Simulation summary

formula	symmetry	case	method	result
BiCuOSe	P4/nmm	(102) surface, ending in CuO over Se	r2SCAN	height of occupied surface states above the valence-band maximum (VBM) 0.40 eV; isotropic surface stress f (tensile positive) 0.4 N/m
cubic magnesium dioxide	-	neutral O vacancy (V(O)), μ_O at the O-rich limit	r2SCAN	unrelaxed E_form 2.03 eV; total moment difference (final − initial) 0.0 Bohr magnetons
(110)-oriented chalcopyrite-type CuPN2 surface	-	N termination above CuP, from the bulk band edges	HSE06	electron affinity (EA) 2.89 eV
stannite-type Cu2HgSiTe4	-	substitutional Mg on the Cu site (Mg(Cu))	HSE06	(+/0) thermodynamic transition level above the valence band edge 0.84 eV; (+/0) thermodynamic transition level below the conduction band edge 0.00 eV